DFT results

[B3LYP-D4/C-PCM with no outer waters] [OsO4(OH)]- in aqueous media, trig. bipyramidal, 2S + 1 = 1: shortest bond length from Os to oxo = 1.726 Å, longest bond length from Os to oxo = 1.738 Å, Os–OH bond length = 2.132 angstrom